- FeBr3 (space group R-3), at 300 K: r²SCAN+U+rVV10 force from third-order IFCs as % of that from second-order IFCs at classical thermal displacements 19, percentage share of four-phonon interactions in the scattering of heat-conducting phonons 9, 100 × κC/(κP + κC) 5
- trigonal BaRhSbO6 (space group No. 149), at T = 600 K: DFT-r2SCAN phonon frequency below which 50% of the heat is carried for a grain size of 100 nm 63 cm^-1, phonon frequency below which 90% of the heat is carried for a grain size of 100 nm 247 cm^-1